With r2SCAN meta-GGA, we obtain for Y3ScGe3 (space group R3c) a formation energy of -1.0 eV/atom.
With r2SCAN, Reuss's bound at 300 K, we obtain for La₄Ge₃ (lanthanum germanide) (space group I4̄3d, No. 220) a Reuss bulk modulus at 300 K by r2SCAN of 50 GPa.